First-principles data

formula  symmetry  method  ΔH$_{f}$ [eV atom⁻¹]
orthorhombic beryllium mercury cadmium oxide BeHgCdO$_{3}$  Imm2, no. 44  DFT-PBEsol  -1.18